Compound  Symmetry  Method  Spectral width of the indefinite-permittivity range [eV]  Interband ε2 averaged over 800–2500 nm
Ca2LaGa3  Cmmm, orthorhombic  r²SCAN  0.00  33